Computed values

Task: estimate the DFT-r2SCAN result for Tl-doped 4H-SiC (P6₃mc, 1.56% of Si sites substituted, 7.6×10²⁰ cm⁻³) (periodic array of neutral dopants, site beside 4 C (hexagonal), at the undoped r2SCAN lattice, a competing form, moved to the site beside 4 C (quasi-cubic), site symmetry 3m) (remark: not checked against measurements).
Answer: energy relative to the preferred form with site symmetry 3m 0.11 eV, mean nearest-neighbor distance of Tl 2.168 Å, shortest nearest-neighbor distance of Tl 2.143 Å, longest nearest-neighbor distance of Tl 2.177 Å, displacement of Tl from the lattice site 0.05 Å and magnetic moment per dopant 0.84 μB